Simulation summary

Q: What does rev-vdW-DF2//r2SCAN+rVV10 give for the reaction HBr(g) → HBr(surface, split or whole) on initially bare α-Al2O3(0001), after adsorbing 7.3 HBr per nm² (1.37 nm² cell) (remark: not checked against measurements; a rebuilt layer, which a real surface needn't reach)?
A: The avg. reaction energy, zero to current coverage is -1.40 eV and the mean differential reaction energy over the coverage step from 5.1 per nm² to this coverage is -0.16 eV.

Q: What does r2SCAN+rVV10 give for the reaction HBr(g) → HBr(surface, split or whole) on rearranged bare monoclinic HfO2(001) after adsorption of 0.9 HBr/nm² (1.05 nm^2 surface supercell) (remark: not checked against measurements)?
A: The avg. reaction energy, zero to current coverage is -2.96 eV.

Task: estimate the rev-vdW-DF2//r2SCAN+rVV10 result for the reaction NH3(g) → N(surface) + 3/2 H2(g) on initially bare Ge(100), with buckled dimers (p(2×2)), after adsorbing 9.4 N per nm² (1.28 nm² cell) (remark: r2SCAN+rVV10 missed its lab check on metals; a rebuilt layer, which a real surface needn't reach).
Answer: avg. reaction energy, zero to current coverage 1.02 eV

Q: What does rev-vdW-DF2//r2SCAN+rVV10 give for the reaction O(surface) + Br2(g) → 2 Br(surface) + 1/2 O2(g) on amorphous InGaZnO4 with 1.7 oxygen atoms per nm² of its clean surface exchanged for bromine at 2 Br per O (1.16 nm^2 surface supercell) (remark: not checked against measurements; one patch of a glass that a learned potential made)?
A: The avg. reaction energy, zero to current coverage is -1.32 eV.

Q: What does rev-vdW-DF2//r2SCAN+rVV10 give for the reaction HCl(g) → Cl(surface) + 1/2 H2(g) on GaAs(110) + 1.5 Cl/nm² (adsorbed on the bare surface) (1.35 nm^2 surface supercell) (remark: r2SCAN+rVV10 missed its lab check on metals)?
A: The avg. reaction energy, zero to current coverage is -0.69 eV.

Task: estimate the rev-vdW-DF2//r2SCAN+rVV10 result for the reaction O(surface) + H2S(g) → S(surface) + H2O(g) on initially bare wurtzite ZnO (10-10) (3.0 nm⁻² O → S) (1.34 nm^2 surface supercell) (remark: not checked against measurements).
Answer: avg. reaction energy, zero to current coverage -1.14 eV and mean differential reaction energy over the coverage step from 1.5 per nm² to this coverage -1.13 eV

Q: What does rev-vdW-DF2//r2SCAN+rVV10 give for the reaction N(surface) + 3/2 F2(g) → 3 F(surface) + 1/2 N2(g) on reconstruction of the clean β-phase Si3N4 (0001) face, with 2.7 N removed per nm² and 3 F put in place of each (1.50 nm^2 surface supercell) (remark: not checked against measurements; a rebuilt layer, which a real surface needn't reach; its edge-sharing tetrahedra may be unusually reactive; this coverage is unstable against its neighbours, or a lower structure was missed)?
A: The avg. reaction energy, zero to current coverage is -14.16 eV.

Task: estimate the HSE06//r2SCAN+rVV10 result for the reaction OH(surface) + HCl(g) → Cl(surface) + H2O(g) on hydroxylated MgO(111), with 13.1 bridging OH per nm², after replacing 3.3 OH per nm² by Cl (0.92 nm² cell) (remark: not checked against measurements).
Answer: avg. reaction energy, zero to current coverage -0.22 eV and mean differential reaction energy over the coverage step from 1.1 per nm² to this coverage -0.12 eV

Task: estimate the HSE06//r2SCAN+rVV10 result for the reaction HF(g) → HF(surface, split or whole) on initially bare (10-10)-oriented GaN after a surface uptake of 4.1 × 10¹⁴ HF/cm² (0.99 nm^2 surface supercell) (remark: not checked against measurements).
Answer: avg. reaction energy, zero to current coverage -2.73 eV and mean differential reaction energy over the coverage step from 3.0 per nm² to this coverage -2.85 eV

Q: What does rev-vdW-DF2//r2SCAN+rVV10 give for the reaction H(g) → H(surface) on initially clean Pd(111) after adsorption of 1.3 H atoms per nm² (0.79 nm^2 surface supercell) (remark: r2SCAN+rVV10 missed its lab check; its electronic state is in doubt; r2SCAN+rVV10's magnetism here may be an artefact)?
A: The avg. reaction energy, zero to current coverage is -2.96 eV.

Task: estimate the r2SCAN+rVV10 result for the reaction 1/2 O2(g) → O(surface) on initially clean Cu(100) after adsorption of 7.9 O atoms per nm² (1.01 nm^2 surface supercell) (remark: this method missed its lab check).
Answer: avg. reaction energy, zero to current coverage -2.07 eV and mean differential reaction energy over the coverage step from 3.9 per nm² to this coverage -1.81 eV

Q: What does HSE06//r2SCAN+rVV10 give for the reaction Cl(surface) + 1/2 F2(g) → F(surface) + 1/2 Cl2(g) on F-exchanged Si(100)-(2×1):Cl (one Cl per dimer atom) with 1.7 Cl per nm² converted to F (1.18 nm^2 surface supercell) (remark: r2SCAN+rVV10 missed its lab check on metals)?
A: The avg. reaction energy, zero to current coverage is -2.13 eV.

Q: What does r2SCAN+rVV10 give for the reaction Br(g) → Br(surface) on initially clean Au(100) after adsorption of 3.0 Br atoms per nm² (1.34 nm^2 surface supercell) (remark: this method missed its lab check)?
A: The avg. reaction energy, zero to current coverage is -2.74 eV.

Q: What does HSE06//r2SCAN+rVV10 give for the reaction HF(g) → HF(surface, split or whole) on AlN(10-10), with one F on each top Al and one H on each top N, after adsorbing 2.2 HF per nm² (0.93 nm^2 surface supercell) (remark: not checked against measurements; a rebuilt layer, which a real surface needn't reach)?
A: The avg. reaction energy, zero to current coverage is -0.84 eV and the mean differential reaction energy over the coverage step from 1.1 per nm² to this coverage is -1.33 eV.

Q: What does rev-vdW-DF2//r2SCAN+rVV10 give for the reaction 1/2 F2(g) → F(surface) on initially bare W(110), after adsorbing 7.1 F per nm² (0.85 nm² cell) (remark: r2SCAN+rVV10 missed its lab check)?
A: The avg. reaction energy, zero to current coverage is -3.96 eV and the mean differential reaction energy over the coverage step from 4.7 per nm² to this coverage is -4.06 eV.

Q: What does HSE06//r2SCAN+rVV10 give for the reaction HCl(g) → HCl(surface, split or whole) on HCl-adsorbed bixbyite Y2O3(111) (0.5 HCl/nm², initially bare) (1.94 nm^2 surface supercell) (remark: not checked against measurements)?
A: The avg. reaction energy, zero to current coverage is -3.23 eV.

Task: estimate the RPBE//r2SCAN+rVV10 result for the reaction H(g) → H(surface) on initially clean Ni(110) after adsorption of 8.8 H atoms per nm² (0.68 nm^2 surface supercell) (remark: r2SCAN+rVV10 missed its lab check; its electronic state is in doubt).
Answer: avg. reaction energy, zero to current coverage -2.52 eV

Task: estimate the r2SCAN+rVV10 result for the reaction N(surface) + 3/2 Cl2(g) → 3 Cl(surface) + 1/2 N2(g) on formerly bare TiN(100) after exchanging 5.6 N per nm² for Cl at 3 Cl per N (0.71 nm^2 surface supercell) (remark: not checked against measurements; a rebuilt layer, which a real surface needn't reach).
Answer: avg. reaction energy, zero to current coverage -4.16 eV

Q: What does rev-vdW-DF2//r2SCAN+rVV10 give for the reaction HBr(g) → Br(surface) + 1/2 H2(g) on initially clean Al(110) after adsorption of 17.8 Br atoms per nm² (0.90 nm^2 surface supercell) (remark: r2SCAN+rVV10 missed its lab check; a rebuilt layer, which a real surface needn't reach)?
A: The avg. reaction energy, zero to current coverage is -1.23 eV.

Q: What does (RPA+rSE)@PBEsol//r2SCAN+rVV10 give for the reaction O(surface) + 2 HBr(g) → 2 Br(surface) + H2O(g) on initially bare rutile TiO2(110), after replacing 3.5 O per nm² by 2 Br each (1.15 nm² cell) (remark: not checked against measurements; rSE may overbind here; sensitive to the slab's thickness)?
A: The avg. reaction energy, zero to current coverage is -1.26 eV.

Q: What does RPBE//r2SCAN+rVV10 give for the reaction F(g) → F(surface) on O-precovered Mo(110) (θ_O = 0.5 ML, 2×1, threefold hollows) after F adsorption to a coverage of 7.2 nm⁻² (1.12 nm^2 surface supercell) (remark: r2SCAN+rVV10 missed its lab check; a rebuilt layer, which a real surface needn't reach)?
A: The avg. reaction energy, zero to current coverage is -4.24 eV.

Task: estimate the RPBE//r2SCAN+rVV10 result for the reaction 1/2 O2(g) → O(surface) on monolayer MoS2, after adsorbing 11.5 O per nm² (1.40 nm² cell) (remark: not checked against measurements; a rebuilt layer, which a real surface needn't reach).
Answer: avg. reaction energy, zero to current coverage -0.92 eV and mean differential reaction energy over the coverage step from 8.6 per nm² to this coverage -0.95 eV

Task: estimate the rev-vdW-DF2//r2SCAN+rVV10 result for the reaction HCl(g) → Cl(surface) + 1/2 H2(g) on initially bare NiAl(110), after adsorbing 17.3 Cl per nm² (0.92 nm² cell) (remark: r2SCAN+rVV10 missed its lab check; a rebuilt layer, which a real surface needn't reach).
Answer: avg. reaction energy, zero to current coverage -0.93 eV

Task: estimate the rev-vdW-DF2//r2SCAN+rVV10 result for the reaction Cl(g) → Cl(surface) on initially clean Ag(100) after adsorption of 18.1 Cl atoms per nm² (1.33 nm^2 surface supercell) (remark: r2SCAN+rVV10 missed its lab check; a rebuilt layer, which a real surface needn't reach).
Answer: avg. reaction energy, zero to current coverage -2.66 eV

Task: estimate the rev-vdW-DF2//r2SCAN+rVV10 result for the reaction Cl(g) → Cl(surface) on initially clean Ru(0001) after adsorption of 1.3 Cl atoms per nm² (0.76 nm^2 surface supercell) (remark: r2SCAN+rVV10 missed its lab check).
Answer: avg. reaction energy, zero to current coverage -3.96 eV

Q: What does RPBE//r2SCAN+rVV10 give for the reaction O(surface) + 2 HCl(g) → 2 Cl(surface) + H2O(g) on (111)-oriented bixbyite In2O3 with 1.7 oxygen atoms per nm² of its clean surface exchanged for chlorine at 2 Cl per O (1.78 nm^2 surface supercell) (remark: not checked against measurements)?
A: The avg. reaction energy, zero to current coverage is -2.11 eV and the mean differential reaction energy over the coverage step from 0.6 per nm² to this coverage is -2.05 eV.

Q: What does HSE06//r2SCAN+rVV10 give for the reaction O(surface) + F2(g) → 2 F(surface) + 1/2 O2(g) on initially bare monoclinic ZrO2(-111), after replacing 5.3 O per nm² by 2 F each (1.33 nm² cell) (remark: not checked against measurements)?
A: The avg. reaction energy, zero to current coverage is -4.99 eV.